DFT results

α-cristobalite SiO2(101) with 4.9 single silanols per nm², band of the antisymmetric deformation of CH3 bonded to Si (6 modes per cell) at the reacting site before the step O-SiMe3* + WF6 → O-WF5* + SiMe3F (earlier: SiMe3(NMe2) binds at O-H and loses NMe2 as HNMe2), 1.6 nm² cell / r2SCAN+rVV10 (remark: such values missed their lab check in r2SCAN+rVV10) / harmonic wavenumber of the band's lowest mode: 1434 cm-1 / harmonic wavenumber of the band's highest mode: 1465 cm-1 / harmonic wavenumber (as seen by a field normal to the surface): 1460 cm-1 / harmonic wavenumber (as seen by a field parallel to the surface): 1449 cm-1
(10-10)-oriented β-Si3N4 with 4.5 NH2 and 4.5 NH surface species per nm², band of the scissor of NH2 bonded to Si (4 modes per cell) at the reacting site before the step N-H* + Hf(NMe2)4 → N-Hf(NMe2)3* + HNMe2, cell covering 1.3 square nanometres / r2SCAN+rVV10 (remark: such values missed their lab check in r2SCAN+rVV10) / harmonic wavenumber of the band's lowest mode: 1583 cm-1 / harmonic wavenumber of the band's highest mode: 1602 cm-1
silicon (100)-(2×1) surface with one NH2 group and one hydrogen atom per dimer and the groups lined up on one side of the row, band of the wag of NH2 bonded to Si (2 modes per cell) at the reacting site before the step N-H* + Hf(NEtMe)4 → N-Hf(NEtMe)3* + HNEtMe, cell covering 1.2 square nanometres / r2SCAN+rVV10 / harmonic wavenumber of the band's lowest mode: 534 cm-1 / harmonic wavenumber of the band's highest mode: 543 cm-1